Calculated properties

With r2SCAN+rVV10, we obtain for SnSbTeSe2 [P2_1/m] a volume of 30.7 Å³/atom.
Calculations on Fe2Hf6N [P2_1/c] with DFT-r2SCAN yield a magnetic moment per atom of 0.00 μB/atom.
With r2SCAN shifted to the HSE06 gap, we obtain for cristobalite-type boron phosphate a direct absorption onset at α = 1 μm⁻¹ of 10.48 eV, a computed energy difference ΔE (absorption onset minus band gap) of 0.97 eV, a direct absorption onset at α = 10 μm⁻¹ of 10.91 eV, a direct contribution to the absorption coefficient at 589 nm of 0.00 per μm and a theoretical maximum power conversion efficiency of a 0.5 μm thick solar cell from direct absorption of 0.0 %.
Calculations on Zr4MgSc [P2_1/m] with DFT-r2SCAN yield a Mg quadrupolar coupling constant CQ (absolute value) of 3.82 MHz and a Mg NQR frequency ν_NQR (highest line) of 1.06 MHz.